Calculated properties

| formula | space group | case | theory | remark | surface energy per unit area [J m⁻²] |
|---|---|---|---|---|---|
| HfCo4Ge6 | I-42m, tetragonal | (001) face, slab thickness = 12.8 Å | MACE-MPA-0 (machine-learned potential) | - | 1.3 |
| Cs2TiF6 (cesium hexafluorotitanate(IV)) | Fm-3m, cubic | (110) face, slab thickness = 12.7 Å | MS-PBEl | doubtful: it includes the strain energy of another functional's geometry | 0.1 |
| PtPd5 | C2/m, monoclinic | (010) face, slab thickness = 4.1 Å | EAM (force field) | - | 1.9 |
| NaLiZnSe2 | C2/m | (010) surface, 8.1 Å film | DFT-HSE06 | - | 0.5 |
| BaMg2AuSi | I4mm, tetragonal | (100) face, slab thickness = 9.1 Å | r²SCAN+rVV10 | doubtful: it includes the strain energy of another functional's geometry | 1.0 |
| RuCoCu2 | P4/mmm, tetragonal | (110) face, slab thickness = 3.5 Å | PET-OMat-S (machine-learned potential) | - | 1.9 |
| MgHfNiZn | F-43m, cubic | (110) face, slab thickness = 4.4 Å | vdW-DF-cx | doubtful: it includes the strain energy of another functional's geometry | 1.8 |
| HfNiSi3 | Cmmm, orthorhombic | (100) face, slab thickness = 7.7 Å | DFT-r2SCAN | - | 1.5 |